Calculated properties

According to GGA-PBE, a neutral missing Ca atom in collapsed tetragonal CaFe₂As₂ (25-atom simulation cell) has a density of states within about 0.4 eV of the Fermi level of 0.684 states/eV per atom. According to RPBE, Si₄GeC₃ [P-43m] (remark: doubtful) has a density of states within about 0.4 eV of the Fermi level of 0.097 states/eV per atom. At the optB88-vdW level, a neutral W-on-Mo antisite (site 1 of 2) in WMo4C5 [Amm2] (30-atom cell) shows a density of states within about 0.4 eV of the Fermi level of 0.200 states/eV per atom. According to r²SCAN+rVV10, a substitutional S impurity at the C site (next to 2 Mo, 1 V and 3 W) in V₂W₂MoC₃N₂ [Cm] (doped with 11.1% sulfur) has a density of states within about 0.4 eV of the Fermi level of 0.186 states/eV per atom. According to r²SCAN, a substitutional Ir impurity at the Os site in ThOs₂B₂ [Fddd] (doped with 25% iridium) has a density of states within about 0.4 eV of the Fermi level of 0.407 states/eV per atom. According to GGA-PBEsol, AgCuAl₂ [P2/m] (at a (001) biaxial strain of +2.4%, indices referred to the ordered structure's axes) has a density of states within about 0.4 eV of the Fermi level of 0.325 states/eV per atom. According to GGA-PBEsol, Fe₄AlGeO₈ [F-43m] (remark: doubtful) has a density of states within about 0.4 eV of the Fermi level of 0.429 states/eV per atom and a spin polarisation near the Fermi level of -93.64 %. According to GGA-PBE, ZrTaC₂ [P4/mmm] (at a (001) biaxial strain of -1.6%) (remark: doubtful) has a density of states within about 0.4 eV of the Fermi level of 0.252 states/eV per atom. According to GGA-PBEsol, Ta₄NbC₅ [R-3m] has a density of states within about 0.4 eV of the Fermi level of 0.322 states/eV per atom. At the GGA-PBEsol level, Sn₄As₃P [Pm-3m] shows a density of states within about 0.4 eV of the Fermi level of 0.368 states/eV per atom. According to AM05, neutral antisite Ni on the Mo sublattice (next to 8 Al and 2 Cu) in Mo₂CuNiAl₈ [P4/mmm] (24-atom simulation cell) has a density of states within about 0.4 eV of the Fermi level of 0.352 states/eV per atom. According to r²SCAN, neutral antisite Ta on the Nb sublattice in TaNbC₂ [R-3m] (28-atom simulation cell) has a density of states within about 0.4 eV of the Fermi level of 0.319 states/eV per atom. According to GGA-PBE, a substitutional Ti impurity at the Lu site in LuCoMnSi₂ [I-4m2] (on 1 of 5 sublattice sites) has a density of states within about 0.4 eV of the Fermi level of 0.780 states/eV per atom, a spin polarisation near the Fermi level of -35.92 %, a net spin moment of the cell of 11.1 μB and a largest spin moment on one atom of 2.180 μB. According to DFT-LDA, a substitutional In impurity at the Ti site in TiMoS₂Se₂ [P-6m2] (on 1 of 4 sublattice sites) has a density of states within about 0.4 eV of the Fermi level of 0.371 states/eV per atom. According to GGA-PBEsol, a substitutional Pb impurity at the Si site in LaCuSi [P6₃/mmc] (on 1 of 8 sublattice sites) has a density of states within about 0.4 eV of the Fermi level of 0.608 states/eV per atom. According to r²SCAN+D3(BJ), a neutral missing Se atom (site 5 of 6) in SnPt₃S₂Se₆ [P3m1] (36-atom simulation cell) has a density of states within about 0.4 eV of the Fermi level of 0.177 states/eV per atom. According to WC, AlIn₂GaTe₃Se [Immm] has a density of states within about 0.4 eV of the Fermi level of 0.380 states/eV per atom. At the vdW-DF-cx level, a neutral Ta self-interstitial in TaSiC₂ [P3m1] (36-atom simulation cell) shows a density of states within about 0.4 eV of the Fermi level of 0.331 states/eV per atom. At the PBE+D3(BJ) level, a substitutional Ti impurity at the Nb site in NbWSe₃Te [P3m1] (on 1 of 4 sublattice sites) (remark: doubtful: the average over energy may be far from the value at the Fermi level itself, and can even change the other way) shows a density of states within about 0.4 eV of the Fermi level of 0.476 states/eV per atom. According to GGA-PBE, a substitutional Mo impurity at the Hf site in HfZr₃C₄ [Cmmm] ((110)-oriented, in-plane biaxial strain of -2.4%, 1 of 4 sites doped) has a density of states within about 0.4 eV of the Fermi level of 0.220 states/eV per atom. According to r²SCAN+rVV10, Na5NiSO2 [P4/mmm] (remark: doubtful) has a density of states within about 0.4 eV of the Fermi level of 0.312 states/eV per atom and a spin polarisation near the Fermi level of -99.97 %. At the r²SCAN level, a substitutional O impurity at the N site (site 1 of 3) in ZrTi₄N₅ [R-3m] (on 1 of 20 sublattice sites) shows a density of states within about 0.4 eV of the Fermi level of 0.390 states/eV per atom. According to GGA-PBEsol, neutral O at an interstitial site in ScTaInC [P-6m2] (32-atom simulation cell) has a density of states within about 0.4 eV of the Fermi level of 0.331 states/eV per atom. At the rev-vdW-DF2 level, TaMoSe₄ [P-6m2] shows a density of states within about 0.4 eV of the Fermi level of 0.367 states/eV per atom. According to GGA-PBEsol, WIrO₄ [P2₁/c] has a density of states within about 0.4 eV of the Fermi level of 0.410 states/eV per atom. According to GGA-PBEsol, a neutral He interstitial in Sc2BC2 [I4/mmm] (25-atom cell) has a density of states within about 0.4 eV of the Fermi level of 0.326 states/eV per atom. At the GGA-PBEsol level, a substitutional Fe impurity at the Cu site in AlCu [P4/mmm] ((001)-oriented, in-plane biaxial strain of +1.5%, 1 of 16 sites doped) shows a density of states within about 0.4 eV of the Fermi level of 0.274 states/eV per atom. At the GGA-PBE level, neutral O at an interstitial site in Fe₄Co [I4/m] (25-atom simulation cell) shows a density of states within about 0.4 eV of the Fermi level of 0.776 states/eV per atom, a spin polarisation near the Fermi level of -9.68 %, a net spin moment of the cell of 58.57 μB and a largest spin moment on one atom of 2.660 μB. At the GGA-PBEsol level, a neutral missing B atom (next to 4 N) in B₃N₂P [P3m1] (24-atom simulation cell) (remark: doubtful) shows a density of states within about 0.4 eV of the Fermi level of 0.111 states/eV per atom. At the LAK level, Bi substituting for Ge (next to 1 Ge, 4 Si and 5 W) in WGeSi [Cm] (11.1% Bi) shows a density of states within about 0.4 eV of the Fermi level of 0.169 states/eV per atom. According to GGA-PBE, Cd substituting for Al (site 1 of 7) in Al13Os4 [C2/m] (3.85% Cd) has a density of states within about 0.4 eV of the Fermi level of 0.262 states/eV per atom. At the GGA-PBEsol level, SrSbP [P4/nmm] (remark: doubtful) shows a density of states within about 0.4 eV of the Fermi level of 0.230 states/eV per atom.